First-principles data

Task: estimate the r2SCAN+rVV10 on rescaled r2SCAN geometries result for the H_i defect in tantalum [P42/mnm] (P_H2 = 1 bar, solid solution only, compounds not considered) (remark: beyond the dilute limit, so only a formal value).
Answer: log10 of the hydrogen solubility (atoms per host atom) at 100 °C 4.6, log10 of the hydrogen solubility (atoms per host atom) at 400 °C 0.8 and log10 of the hydrogen solubility (atoms per host atom) at 800 °C -0.9